First-principles data

Crystal & Symmetry & Case & Method & ΔE for the lowest-energy In↔Te site swap [eV] \\
\hline
Ba1 In2 Te4 & Cccm & elements: In and Te & r²SCAN & 3.63 \\